{"compound": "CsRbAuCl", "space_group": "#160", "method": "PET-OMAD-S (machine-learned potential)", "shear modulus (Hill average) [GPa]": 5.61, "Young's modulus (Hill average) [GPa]": 14.66, "elastic constant C11 [GPa]": 19.35, "elastic constant C12 [GPa]": 6.63, "elastic constant C13 [GPa]": 10.88, "elastic constant C33 [GPa]": 19.75}
{"compound": "CoPt3", "space_group": "#139", "method": "MACE-MPA-0 (machine-learned potential)", "shear modulus (Hill average) [GPa]": 90.20, "Young's modulus (Hill average) [GPa]": 241.8, "elastic constant C11 [GPa]": 332.3, "elastic constant C12 [GPa]": 223.8, "elastic constant C13 [GPa]": 206.0, "elastic constant C33 [GPa]": 336.8}
{"compound": "PdP2S6", "space_group": "#5", "method": "rVV10", "shear modulus (Hill average) [GPa]": 14.67, "Young's modulus (Hill average) [GPa]": 37.70, "Poisson's ratio (Hill average)": 0.285}
{"compound": "Ag2SnSe3", "space_group": "#36", "method": "PET-OMat-S (machine-learned potential)", "shear modulus (Hill average) [GPa]": 12.38, "Young's modulus (Hill average) [GPa]": 33.83, "Poisson's ratio (Hill average)": 0.366, "longitudinal speed of sound in a polycrystal [km/s]": 3.266, "transverse speed of sound in a polycrystal [km/s]": 1.500, "elastic Debye temperature [K]": 164.3}